When C6Si5V in P-4m2, No. 115 (+2.25% uniaxial deformation along [001]) is calculated with GFN1-xTB (tight binding), the electronic density of states near the Fermi level (within about 0.4 eV) is 0.392 states/eV per atom, the E_strained − E_unstrained is 3.259 meV atom⁻¹ and the uniaxial normal stress (compression negative) is 4.120 GPa. When Al3C4Ta2 in P63/mmc, No. 194 (+1% (11-20) biaxial strain) is calculated with GGA-PBEsol, the electronic density of states near the Fermi level (within about 0.4 eV) is 0.144 states/eV per atom, the E_strained − E_unstrained is 2.829 meV atom⁻¹ and the mean in-plane stress σ∥ (positive = tensile) is 4.167 GPa.